Simulation summary

B3LYP-D4/C-PCM run on the first intermediate in the aqueous cleavage of the Si-P bond of SiH2(OH)-PH2 (a cluster model of phosphorus-doped silicon) by OH⁻ with N(CH3)4⁺, 3 further explicit waters, etchant at 1 mol/L, its parts already together, associative path; at this point: adduct finished: d(Si–P) for the bond to the leaving group = 2.498 Å
B3LYP-D4/C-PCM run on second intermediate in the aqueous cleavage of the Si-P bond of SiF3-PH2 (a cluster model of phosphorus-doped silicon) by F⁻, 3 further explicit waters, etchant at 1 mol/L, associative path; at this point: adduct finished: d(Si–P) for the bond to the leaving group = 2.351 Å, length of the new Si-O bond = 1.981 Å, angle between the newly formed bond and the leaving-group bond = 91 deg